(cyclopentadienyl)tris(dimethylamido)hafnium adsorbed on a full inhibitor layer of bis(dimethylamino)dimethylsilane (bound by SiMe2(NMe2)2 + H* → SiC4H12N* + C2H7N; 2.1 per nm²) on non-crystalline SiO2 with 4.1 surface OH groups per square nanometer (simulation cell cross-section 1.45 nm²) was studied in transition-state theory on r²SCAN+rVV10 (remark: not checked against measurements; one patch of a glass that a learned potential made; the slab has a lower form; with estimated vibrations), where its Arrhenius activation energy of molecular desorption (250 °C) equals 0.68 eV, its log10 of the prefactor of molecular desorption in s⁻¹ (250 °C) equals 19.1, its log10 of the rate constant of molecular desorption in s⁻¹ (150 °C) equals 11.0 and its log10 of the rate constant of molecular desorption in s⁻¹ (250 °C) equals 12.6.